Computed values

monoclinic tungsten trioxide (space group P2_1/c, No. 14), La_W defect (site 2 of 2), 1/8 substitution by SCAN+rVV10 (remark: doubtful: the moment doesn't fit the electron count, so bands are partly filled on this k-mesh) → net spin magnetization integrated over the cell 1.997 μB, maximum local spin moment 0.771 μB